Computed values

compound & symmetry & method & result \\
\hline
orthorhombic FeTa₂Se₅ & Cmcm, no. 63 & r2SCAN+rVV10 & avg. Bader vol. (Fe) 12.0 Å3; avg. Bader vol. (Ta) 13.3 Å3; avg. Bader vol. (Se) 27.8 Å3 \\
rhombohedral Y₈NSe₄S₃ & R3̄m, no. 166 & r²SCAN & avg. Bader vol. (Y) 15.6 Å3; avg. Bader vol. (N) 18.7 Å3; avg. Bader vol. (Se) 31.2 Å3; avg. Bader vol. (S) 26.6 Å3 \\
orthorhombic Tl₂HgCl₂ & Cmcm, no. 63 & r2SCAN+rVV10 & avg. Bader vol. (Tl) 28.2 Å3; avg. Bader vol. (Hg) 31.0 Å3; avg. Bader vol. (Cl) 27.2 Å3 \\
C18H22N4O6 & P-1 & r2SCAN+rVV10 & avg. Bader vol. (C) 8.5 Å3; avg. Bader vol. (H) 5.1 Å3; avg. Bader vol. (O) 17.3 Å3; avg. Bader vol. (N) 15.1 Å3 \\
monoclinic NiRh₂Ir₃ & C2/c, no. 15 & r²SCAN & avg. Bader vol. (Ni) 10.2 Å3; avg. Bader vol. (Rh) 13.3 Å3; avg. Bader vol. (Ir) 14.8 Å3 \\
monoclinic HfZr₂Sn₄Sb₂ & C2, no. 5 & r²SCAN & avg. Bader vol. (Hf) 16.9 Å3; avg. Bader vol. (Zr) 16.5 Å3; avg. Bader vol. (Sn) 24.9 Å3; avg. Bader vol. (Sb) 27.0 Å3 \\
orthorhombic Zr₂N₂Se & Immm, no. 71 & r²SCAN & avg. Bader vol. (Zr) 11.9 Å3; avg. Bader vol. (N) 15.3 Å3; avg. Bader vol. (Se) 35.5 Å3 \\
orthorhombic Cu₃Au₃Al₂ & Pmmm, no. 47 & r²SCAN & avg. Bader vol. (Cu) 12.4 Å3; avg. Bader vol. (Au) 21.4 Å3; avg. Bader vol. (Al) 7.2 Å3 \\
tetragonal Ba₂Mg₄Sn₃Bi & P4̄m2, no. 115 & r²SCAN & avg. Bader vol. (Ba) 30.6 Å3; avg. Bader vol. (Mg) 8.6 Å3; avg. Bader vol. (Sn) 53.1 Å3; avg. Bader vol. (Bi) 44.7 Å3 \\
rhombohedral Cs₄TlCe₃Se₈ & R3̄m, no. 166 & r2SCAN+rVV10 & avg. Bader vol. (Cs) 38.4 Å3; avg. Bader vol. (Tl) 26.1 Å3; avg. Bader vol. (Ce) 21.1 Å3; avg. Bader vol. (Se) 38.2 Å3 \\
hexagonal Ca₂La₃Sb₃ & P6₃/mcm, no. 193 & r2SCAN+rVV10 & avg. Bader vol. (Ca) 15.4 Å3; avg. Bader vol. (La) 28.8 Å3; avg. Bader vol. (Sb) 43.9 Å3 \\
rhombohedral YSc₂Au₄Zn & R3̄m, no. 166 & r²SCAN & avg. Bader vol. (Y) 15.2 Å3; avg. Bader vol. (Sc) 10.9 Å3; avg. Bader vol. (Au) 26.6 Å3; avg. Bader vol. (Zn) 13.7 Å3 \\